Computed values

When Pb incorporated on the Ba sublattice (Pb$_\text{Ba}$) in orthorhombic BaScCuTe$_{3}$ (space group Cmcm, No. 63) (sublattice concentration 1/6) is calculated with WC (remark: doubtful: it includes the strain energy of another functional's geometry), the ΔE$_{sub}$ is 3.37 eV.